Calculated properties

Compound, Symmetry, System, Functional, Remark, Result
cubic Ni₃Si, No. 221, -, DFT-HSE06, "not checked against measurements; this method has a lower state, which isn't used", product ρλ of resistivity and mean free path (constant mean free path) 32.6 ×10⁻¹⁶ Ω m²
cubic LiRhIn₂, No. 225, r²SCAN geometry, DFT-HSE06, -, product ρλ of resistivity and mean free path (constant mean free path) 9.44 ×10⁻¹⁶ Ω m²
tetragonal Ta₂Si, No. 140, r²SCAN geometry, DFT-r2SCAN, -, "product ρλ of resistivity and mean free path (constant mean free path, along a) 18.1 ×10⁻¹⁶ Ω m²; product ρλ of resistivity and mean free path (constant mean free path, along c) 14.3 ×10⁻¹⁶ Ω m²; product ρλ of resistivity and mean free path (constant mean free path, from the conductivity's mean over directions) 16.6 ×10⁻¹⁶ Ω m²"
tetragonal CaZn₂Al₂, No. 139, -, r2SCAN + spin-orbit coupling, not checked against measurements, "product ρλ of resistivity and mean free path (constant mean free path, along a) 11.4 ×10⁻¹⁶ Ω m²; product ρλ of resistivity and mean free path (constant mean free path, along c) 12.7 ×10⁻¹⁶ Ω m²; product ρλ of resistivity and mean free path (constant mean free path, averaged over directions) 11.8 ×10⁻¹⁶ Ω m²"